Simulation summary

crystal	symmetry	system	method	remark	result	observed
Cu	Fm-3m	-2.4% biaxial strain in the (001) plane	WC	-	density of states within about 0.2 eV of the Fermi level 0.295 states/eV per atom; mean Fermi velocity 10.94 10⁵ m/s; Drude plasma energy (mean over directions) 9.156 eV; Drude plasma energy (in the basal plane) 9.137 eV; Drude plasma energy (along c) 9.196 eV; resistivity times mean free path, ρλ (mean over directions) 6.438 10⁻¹⁶ Ω m²	unstrained Cu (Fm-3m): plasma energy 9.3 eV (optical constants), plasma energy 9.3 eV (bulk, Drude parameter), plasma energy 9 eV (approximate, Drude plasma energy)
Pd₂In₃	P3̄m1	-	rev-vdW-DF2	-	density of states within about 0.2 eV of the Fermi level 0.312 states/eV per atom	-
ZrC (zirconium carbide)	Fm3̄m	same cell size and shape as TiC	WC	-	density of states within about 0.2 eV of the Fermi level 0.124 states/eV per atom	-
hexagonal diamond Sn	P63/mmc	-	DFT-PBEsol	doubtful	density of states within about 0.2 eV of the Fermi level 0.052 states/eV per atom	-